DFT results

| Compound | Space group | Method | Computed energy difference ΔE_g between the smallest direct and fundamental band gaps using the optimally tuned (OT) hybrid [eV] |
|---|---|---|---|
| zinc-blende beryllium selenide | - | an optimally tuned hybrid (PBE-based, with a spin-orbit correction) | 2.01 |
| Zn4TeS3 | R3m | an optimally tuned hybrid (PBE-based, with a spin-orbit correction) | 0.00 |
| AgMg2InSe4 | Cm | an optimally tuned hybrid (PBE-based, with a spin-orbit correction) | 0.00 |
| stannous hydroxychloride (Sn(OH)Cl) | C2/m | an optimally tuned hybrid (PBE-based, with a spin-orbit correction) | 0.04 |